Task: estimate the r²SCAN with HSE06 band edges result for a P interstitial defect in m-zirconia (under the most favourable growth conditions for the dopant, Δμ_P = 0 eV relative to the elemental phase) (remark: a lower state may be missing; not checked against measurements).
Answer: formation energy E_f of the defect with charge +3 for a Fermi level at the top of the valence band -5.37 eV, formation energy E_f of the defect with charge +2 for a Fermi level at the top of the valence band -1.86 eV, formation energy E_f of the defect with charge +1 for a Fermi level at the top of the valence band 0.74 eV, formation energy E_f of the defect with charge -1 for a Fermi level at the top of the valence band 8.76 eV, formation energy E_f of the defect with charge -2 for a Fermi level at the top of the valence band 13.48 eV and formation energy E_f of the defect with charge -3 for a Fermi level at the top of the valence band 17.28 eV